Simulation summary

Crystal, Symmetry, Functional, Surface energy [J/m²]
AlZn2CuSe4 (101) surface, I-42m, DFT (r2SCAN), 0.51